Calculated properties

With r²SCAN+U, we obtain for monoclinic CaLaFeCrO₆ (Pc) a calculated VBM–CBM gap of 0.92 eV.
Calculations on monoclinic Zr₄W₂C₃P₃ (C2/c) with r2SCAN meta-GGA yield a Zr 4d contribution to N(EF) in states per eV per Zr atom of 0.40, a W 5d contribution to N(EF) in states per eV per W atom of 0.53, a C 2p contribution to N(EF) in states per eV per C atom of 0.054 and a P 3p contribution to N(EF) in states per eV per P atom of 0.082.
Calculations on hexagonal Na₆HgO₄ (P6₃mc) with r2SCAN meta-GGA yield a calculated direct gap Eg^dir of 1.28 eV and a calculated Eg (with SOC) of 1.26 eV.
With HSE06 hybrid DFT, we obtain for PbTcI6 (C2/m) a calculated direct gap Eg^dir of 1.62 eV.
With r2SCAN meta-GGA, we obtain for YbSn3 (Pm-3m) an average net Bader charge per Yb atom of 1.32 e and an average net Bader charge per Sn atom of -0.44 e.
Calculations on tetragonal CaMgIn₆ (P4/mmm) with r2SCAN meta-GGA yield a plasma frequency of 7.32 eV, a Fermi-surface rms average of vF of 10.7 ×10⁵ m/s, an interconnect figure of merit ρλ of 10.4 ×10⁻¹⁶ Ω m², a lowest plasma frequency ωp of 7.22 eV, a largest intraband plasma frequency of 7.37 eV and an electrical resistivity times electron mean free path (ρ·λ) for transport along the best axis of 10.4 ×10⁻¹⁶ Ω m².
Calculations on monoclinic PbS₃ (P2₁/m) with r²SCAN+rVV10 yield a C44 of 19.4 GPa, a C55 of 6.9 GPa, a C66 of 15.2 GPa, a C15 of -0.4 GPa, a C25 of -3.6 GPa and a C35 of -2.0 GPa.
With r2SCAN meta-GGA, we obtain for hexagonal LaIr₂Zn₃ (P6/mmm) a density of states at the Fermi level of 0.39 per eV per atom.
Calculations on monoclinic Ag₃PuCl₈ (C2/m) with r²SCAN+rVV10 yield a site-projected magnetic moment of Pu of 3.90 μB.
With r2SCAN meta-GGA, we obtain for orthorhombic Sc₂ZrRh₃Ge₃ (Amm2) a reflectivity (450 nm) of 50 %, a reflectivity (550 nm) of 46 %, a reflectivity (633 nm) of 47 % and a reflectivity (650 nm) of 47 %.
Calculations on BaMn3(P2O7)2 (P21/c) with r²SCAN+U yield a Pugh's ratio B/G of 2.04, a longitudinal sound velocity of 6.03 km/s, a shear-wave speed cs of 3.28 km/s, a mean sound velocity vm of 3.66 km/s, a Debye temperature (ΘD) of 467 K and a κL,min of 1.3 W m-1 K-1.
With r²SCAN+U, we obtain for monoclinic TlCr(SO₄)₂ (C2/m) a magnitude of the Cr spin magnetic moment with spin-orbit coupling of 2.42 μB.